DFT results

We ran r²SCAN on PBEsol geometries on amorphous LuSi (melt-quenched) (remark: a learned potential made the glass) and found that its density of states at the Fermi level is 0.47 states/(eV atom) and its energy above the Cmcm crystal is 0.268 eV/atom.
We ran PBEsol on rescaled r²SCAN geometries on a suspended (100)-oriented film, 0.21 nm in thickness, of Cu3Al (space group Pmmn) (1-atomic-layer slab, lattice constant a smaller than b) and found that its density of states at the Fermi level is 0.460 states/(eV atom).